DFT results

AlB2N2As in Fmm2
functional: HSE06
electron effective mass: 0.33 m_e

SrLa2SnO6 in R3
functional: PBEsol
electron effective mass: 0.54 m_e